Calculated properties

monoclinic SSn3Te2 (space group Cm) was studied in DFT-r2SCAN, where its calculated Eg^dir equals 0.335 eV.